VMoIr6 (space group P-6m2)
functional: r²SCAN
ΔEf: -0.46 eV atom⁻¹

YTiCu3Pd3 (space group Pm)
functional: DFT-LDA
remark: doubtful: it includes the strain energy of another functional's geometry
ΔEf: -0.42 eV atom⁻¹

Fe3PtZr8 (space group C222)
functional: optPBE-vdW
remark: doubtful: it includes the strain energy of another functional's geometry
ΔEf: -0.31 eV atom⁻¹

AlCY (space group Cmcm)
functional: r²SCAN
ΔEf: -0.56 eV atom⁻¹

Sc8AsP5S2 (space group Immm)
functional: GGA-PBEsol
ΔEf: -1.70 eV atom⁻¹

wolframite-type MgMoO4 (space group P2/c)
functional: BLYP
remark: doubtful: it includes the strain energy of another functional's geometry
ΔEf: -2.46 eV atom⁻¹
measured: MgMoO4 (C2/m): formation enthalpy = -329.9 kcal/mol (298 K)

O2RbSb (space group C2/c)
functional: r²SCAN+D3(BJ)-ATM
ΔEf: -1.66 eV atom⁻¹

B2FeNi3 (space group C2)
functional: r²SCAN
remark: doubtful
ΔEf: -0.25 eV atom⁻¹

NbO5Ta (space group P21/m)
functional: r²SCAN
ΔEf: -3.02 eV atom⁻¹

As3N4O4Sb (space group P1)
functional: DFT-LDA
remark: doubtful: it includes the strain energy of another functional's geometry
ΔEf: -0.28 eV atom⁻¹

Au2Cs3I (space group C2/c)
functional: SevenNet-l3i5 (machine-learned potential)
ΔEf: -0.76 eV atom⁻¹

CuLaNiSi2 (space group P4/nmm)
functional: GGA-PBEsol
ΔEf: -0.74 eV atom⁻¹

Se3V2 (space group P-1)
functional: GGA-PBEsol
remark: not the ground state
ΔEf: -0.78 eV atom⁻¹

AlCr5V6 (space group Immm)
functional: AM05
remark: doubtful: it includes the strain energy of another functional's geometry
ΔEf: -0.09 eV atom⁻¹

AsS3Sc4 (space group I4/mmm)
functional: WC
remark: doubtful: it includes the strain energy of another functional's geometry
ΔEf: -1.96 eV atom⁻¹

AgAuY6Zn4 (space group I4/mmm)
functional: r²SCAN
ΔEf: -0.50 eV atom⁻¹